Computed values

[r2SCAN with HSE06 band edges] Ti3Pt/H-terminated diamond(110) stack (remark: this method failed its lab check): electron Schottky barrier = 4.86 eV, hole Schottky barrier = 0.43 eV
[r2SCAN with HSE06 band edges] Ta3Au/SiGe(110) stack (remark: this method failed its lab check): electron Schottky barrier = 0.62 eV, hole Schottky barrier = 0.42 eV
[r2SCAN with HSE06 band edges] Sc3Si5/BAs(110) stack (remark: this method failed a lab check: a barrier's change between two contacts on one III–V crystal; this method failed a lab check: a barrier's change between two nitrides or other such compounds on Si or Ge): electron Schottky barrier = 1.51 eV, hole Schottky barrier = 0.25 eV
[r2SCAN+rVV10 with HSE06 band edges] film of rock-salt NdS(100) on monoclinic TiS3(001) (remark: this method failed a lab check: a barrier's change between two metals on one substrate; 4f levels left out): electron Schottky barrier = 0.13 eV, hole Schottky barrier = 0.96 eV
[r2SCAN+rVV10 with HSE06 band edges] monolayer WS2 on IrO2(110) (remark: this method failed a lab check: a barrier's change between two contacts, against spectra): electron Schottky barrier = 1.519 eV, hole Schottky barrier = 0.548 eV
[r2SCAN with HSE06 band edges] TaIr3/6H-SiC(000-1) stack (remark: this method failed its lab check): electron Schottky barrier = 0.48 eV, hole Schottky barrier = 2.43 eV
[r2SCAN with HSE06 band edges] TiCu/β-Ga2O3(100) stack (remark: this method failed its lab check): electron Schottky barrier = -0.03 eV, hole Schottky barrier = 4.22 eV
[r2SCAN+rVV10 with HSE06 band edges] single-layer MoTe2/Pd(100) (remark: this method failed a lab check: a barrier's change between two contacts, against spectra): electron Schottky barrier = 0.839 eV, hole Schottky barrier = 0.536 eV
[r2SCAN+rVV10 with HSE06 band edges] film of Sn(100) on layered boron nitride-type BN(0001): electron Schottky barrier = 2.84 eV
[r2SCAN+rVV10 with HSE06 band edges] P6/mmm TaB2(0001) on I4mm BaSrTi2O6(100) [perovskite (110)] (remark: this method failed a lab check: a barrier's change between two metals on one substrate): electron Schottky barrier = 0.08 eV, hole Schottky barrier = 3.22 eV
[r2SCAN with hybrid band edges] a-La0.7Zr0.3O1.65/single-layer WS2 insulator-semiconductor interface (remark: a learned potential made the glass; this method failed its lab check): conduction band offset (CBO, La0.7Zr0.3O1.65 relative to WS2) = 3.221 eV, valence band offset (VBO, hole barrier) = 0.154 eV
[r2SCAN] aluminum replacing silicon at the interface between IrSi(001) and Si(111), 1.3×10¹⁴ cm⁻² (remark: another sort of site lies lower; an idealized interface; this method failed its lab check): n-type SBH = 0.52 eV, hole Schottky barrier height = 0.26 eV
[r2SCAN with hybrid band edges] a-Nb0.8Pr0.2O2.3/GaN insulator-semiconductor interface (remark: a learned potential made the glass; this method failed a lab check: barrier for electrons; 4f levels left out): conduction band offset (CBO, Nb0.8Pr0.2O2.3 relative to GaN) = 1.241 eV
[r2SCAN+rVV10 with HSE06 band edges] Fd-3m HfMo2(111) on Fm-3m Mg2Ge(111) (remark: this method failed a lab check: a barrier's change between two metals on one substrate): electron Schottky barrier = -0.01 eV, hole Schottky barrier = 0.43 eV
[r2SCAN+rVV10 with HSE06 band edges] film of tetragonal CoSn2(110) on 4H-CdBr2(0001) [4H polytype] (remark: this method failed a lab check: a barrier's change between two metals on one substrate): electron Schottky barrier = 0.49 eV, hole Schottky barrier = 3.40 eV
[r2SCAN with HSE06 band edges] Au3In on 6H-SiC(0001) (remark: this method failed its lab check): electron Schottky barrier = 1.36 eV, hole Schottky barrier = 1.55 eV
[r2SCAN] Te in place of Si at the interface of NiSi(101) on Si(111), 1.95×10¹⁴ per cm² (remark: an idealized interface; this method failed its lab check): n-type SBH = 0.29 eV, hole Schottky barrier height = 0.49 eV
[r2SCAN with HSE06 band edges] Ni4B3/Cd2SeTe(001) stack (remark: this method failed its lab check): electron Schottky barrier = 0.03 eV, hole Schottky barrier = 1.07 eV
[r2SCAN with HSE06 band edges] PdCu/3C-SiC(110) stack (remark: this method failed its lab check): electron Schottky barrier = 0.56 eV, hole Schottky barrier = 1.66 eV
[r2SCAN with HSE06 band edges] TaB/AlN(000-1) stack (remark: this method failed its lab check): electron Schottky barrier = 1.88 eV, hole Schottky barrier = 3.73 eV
[r2SCAN with HSE06 band edges] RuAl on CdS(10-10) (remark: this method failed a lab check: a barrier's change between two contacts on one III–V crystal; this method failed a lab check: a barrier's change between two nitrides or other such compounds on Si or Ge): electron Schottky barrier = 0.25 eV, hole Schottky barrier = 1.91 eV
[r2SCAN+rVV10 with HSE06 band edges] film of hexagonal TaB2(0001) on cubic K2Se(111) (remark: this method failed a lab check: a barrier's change between two metals on one substrate): electron Schottky barrier = 2.52 eV, hole Schottky barrier = 0.44 eV
[r2SCAN+rVV10 with HSE06 band edges] Pm-3m LaPd3(111) on P63/mmc InGaO3(0001) (remark: this method failed a lab check: a barrier's change between two metals on one substrate): electron Schottky barrier = -0.05 eV, hole Schottky barrier = 3.35 eV
[r2SCAN+rVV10 with HSE06 band edges] single-layer InSe/Pt3Sn(111) (remark: this method failed a lab check: a barrier's change between two contacts, against spectra): electron Schottky barrier = 0.655 eV, hole Schottky barrier = 1.757 eV
[r2SCAN with HSE06 band edges] CoSn2/Ga2AsP(001) stack (remark: this method failed its lab check): electron Schottky barrier = 1.14 eV, hole Schottky barrier = 0.67 eV
[r2SCAN+rVV10 with HSE06 band edges] monolayer PtTe2 on Pd(110) (remark: this method failed a lab check: a barrier's change between two contacts, against spectra): electron Schottky barrier = 1.037 eV, hole Schottky barrier = -0.386 eV
[r2SCAN with HSE06 band edges] Zr2Ga/N-terminated diamond(100) stack (remark: this method failed its lab check): electron Schottky barrier = 3.32 eV, hole Schottky barrier = 1.98 eV
[r2SCAN+rVV10 with HSE06 band edges] P4/mbm Hf3Ge2(100) on Pbca HfO2(010) (remark: this method failed a lab check: a barrier's change between two metals on one substrate): electron Schottky barrier = 1.05 eV, hole Schottky barrier = 4.96 eV
[r2SCAN+rVV10 with HSE06 band edges] Fd-3m LaRu2(110) on R-3c Ga2O3(01-12) (remark: this method failed a lab check: a barrier's change between two metals on one substrate): electron Schottky barrier = 0.76 eV, hole Schottky barrier = 3.88 eV
[r2SCAN+rVV10 with HSE06 band edges] film of tetragonal NbTe4(110) on cubic BAs(110) (remark: this method failed a lab check: a barrier's change between two metals on one substrate): electron Schottky barrier = 1.61 eV, hole Schottky barrier = 0.14 eV
[r2SCAN+rVV10 with HSE06 band edges] film of hexagonal ZrB2(10-11) on cubic GaN(110) (remark: this method failed a lab check: a barrier's change between two metals on one substrate): electron Schottky barrier = 1.00 eV, hole Schottky barrier = 2.00 eV
[r2SCAN+rVV10 with HSE06 band edges] CuAu(101) on Ga2O3(100) (β-gallia structure): electron Schottky barrier = 0.65 eV